DFT results

We ran r2SCAN+rVV10 on ZrO2:Sn (Pca2₁, Sn on 12.5% of cation sites) (stress-free, one quasi-random Zr28Sn4O64 cell, lowest unconstrained path found for polarization reversal in 32 formula units) (remark: the saddle is unconfirmed) and found that its transition-state volume per cation is 34.17 Å³ and its calculated energy band gap (at the transition state) is 4.4 eV. When the second intermediate in the aqueous cleavage of the Si-As bond of SiH2(OH)-AsH2 (a cluster model of arsenic-doped silicon) by F⁻ (3 further explicit waters, etchant at 1 mol/L, associative path; at this point: with the bond broken and a new group on the center) is calculated with ωB97M-V/SMD//B3LYP-D4, the IAO charge on the central Si atom is 1.44 e, the q_IAO(leaving As) is -0.70 e and the Si-F WBO (newly formed bond) is 0.59. We ran LAK on r2SCAN geometries on a Zn atom (bonded to 4 O; 3.72 Å from the defect) at an O vacancy (charge 0; the missing O was bonded to 2 Ga and 2 Zn; nearest metals Ga at 1.5 Å, Zn at 1.8 Å, Zn at 1.9 Å, Ga at 2.4 Å and Zn at 3.5 Å) in amorphous InGaZnO4 cooled from the melt at 3 K/ps (remark: such values missed their lab check; a learned potential made the glass) and found that its ⁶⁷Zn quadrupole coupling constant (C_Q) is 15.0 MHz. When the W(110) surface reaction step Al(CH3)3(s) + WCl5(s) → Al(CH3)3Cl(s) + WCl4(s), with (s) denoting an adsorbed surface species is calculated with harmonic transition-state theory on RPBE//rev-vdW-DF2 (remark: only an estimate, as no saddle converged), the lg(kf/s⁻¹) at 200 °C, site-normalised, unit coverages is 10.2, the lg(kf/s⁻¹) at 300 °C, site-normalised, unit coverages is 10.8 and the lg(kf/s⁻¹) at 400 °C, site-normalised, unit coverages is 11.2. When the reaction Ru(tmm)(CO)3 → Ru(tmm)(CO)2* + CO (Ru(tmm)(CO)3 = tricarbonyl(trimethylenemethane)ruthenium) at a full inhibitor layer of benzotriazole (bound by benzotriazole + NH2* → C6H4N3* + NH3; 3.4 per nm²) on a-Si3N4 with 4.3 NH2/nm² and 4.3 NH/nm² (1.16 nm² cell) is calculated with r2SCAN+rVV10 (remark: not checked against measurements; from a constrained structure, not a true saddle; its edge-sharing tetrahedra may be unusually reactive; one patch of a glass that a learned potential made; the slab has a lower form), the transition-state energy referenced to the reactants at infinite separation is 3.00 eV, the ΔE‡ (from the adsorbed state) is 3.61 eV and the shift of the transition-state energy by the inhibitor, inhibited less uninhibited surface, each at its best site is 2.08 eV. We ran non-spin-polarized r2SCAN+rVV10//rev-vdW-DF2 on the reaction NH2NH* → NH2* + NH* on Rh(211) (remark: the same calculation in rev-vdW-DF2 missed its lab check; these minima needn't be the lowest) and found that its forward activation energy from the local minimum immediately preceding the transition state is 0.722 eV and its Ea,rev from the local minimum directly following the TS is 0.539 eV. When Si–Si oxidation by HO2⁻(aq) in silicon modeled as the Si(SiH3)2(OH)-SiH3 cluster (3 further explicit waters, etchant at 1 mol/L, multistep oxidation) is calculated with ωB97M-V/C-PCM//B3LYP-D4 (remark: this method missed its lab check), the reactant-complex free energy at 25 °C, referenced to the free reactants is -18.8 kJ mol⁻¹, the free energy of the Si–O bond-forming transition state TS1 relative to the isolated reactants at 25 °C is 11.8 kJ mol⁻¹, the free energy ΔG of the reaction intermediate referenced to infinitely separated reactants (adduct, 25 °C) is -9.8 kJ mol⁻¹, the ΔG(25 °C) for separated reactants → TS2 (Si–Si and O–O cleavage with Si–O formation and H transfer) is 5.0 kJ mol⁻¹ and the Gibbs energy ΔG of the post-reactive complex relative to the reactants at infinite separation (25 °C) is -536.2 kJ mol⁻¹. When H trapped at a vacancy of C in Ti2AlC [P63/mmc, no. 194] is calculated with RPBE on rescaled r2SCAN geometries (remark: not checked against measurements), the log₁₀ cv for 50% H trapping at 100 °C (cv in vacancies per host atom) is -6.9, the log₁₀ cv for 50% H trapping at 400 °C (cv in vacancies per host atom) is -3.9 and the log₁₀ cv for 50% H trapping at 800 °C (cv in vacancies per host atom) is -2.5. We ran DFT-PBEsol on substitutional O (OGe) in Ge (charge -1, 1 unpaired electron, O relaxed off the site, like an interstitial beside a vacancy) (remark: from a small supercell, whose images affect the defect strongly) and found that its distance r(O–Ge) to the 2 nearest Ge atoms adjacent to O or to its site before relaxation is 1.88 angstrom, its oxygen–germanium separation (3rd closest Ge atom neighbouring O or its initial position) is 2.72 angstrom and its O–Ge distance (4th nearest Ge among the neighbors of O and of its original site) is 2.97 angstrom. We ran binary-encounter-Bethe (BEB) theory on Hartree-Fock orbitals with an ωB97M-V threshold on gaseous Ti(OEt)4 (name: tetraethoxotitanium) (remark: not checked against measurements; Hartree-Fock's electronic state may differ from DFT's) and found that its total ionization cross section at an incident electron energy of 10 eV is 0.0482 Å², its total ionization cross section at an incident electron energy of 12 eV is 0.320 Å², its total ionization cross section at an incident electron energy of 15 eV is 2.20 Å², its total ionization cross section at an incident electron energy of 20 eV is 8.01 Å², its total ionization cross section at an incident electron energy of 30 eV is 17.7 Å² and its total ionization cross section at an incident electron energy of 50 eV is 26.7 Å². We ran DFT-r2SCAN on a Ga atom (bonded to 4 O; to 5 O without the defect; 1.93 Å from the defect) at an O vacancy (charge 0; the missing O was bonded to 3 Ga; nearest metals Ga at 1.3 Å, Ga at 1.8 Å, Ga at 1.9 Å, Ga at 3.2 Å and Ga at 3.4 Å) in amorphous form of Ga2O3 (remark: not checked against measurements; a learned potential made the glass; includes a lasting rearrangement of the glass; with the core hole its sign may differ) and found that its initial-state Ga 1s binding energy relative to the average for gallium in the defect-free film is 0.43 eV and its initial-state Ga 1s core-level binding energy shift relative to the same atom in the defect-free structure is 0.52 eV. When an N vacancy near the interface of Al2O3 on GaN(0001) (0.9 Å into the GaN from interface 2, the N face, (000-1), of GaN against Al2O3, at a site bonded to 1 Al + 3 Ga) is calculated with DFT-HSE06 (remark: one site in one model; not converged with the cell's size; this method missed its lab check), the defect transition level (+3/+1) above EV of GaN is 0.78 eV, the CTL (+3/+1) depth below the GaN CBM is 2.43 eV, the ε(+3/+1) − E_VBM, a-Al2O3 is 2.23 eV and the (+3/+1) charge transition level below the CBM of amorphous Al2O3 is 3.20 eV.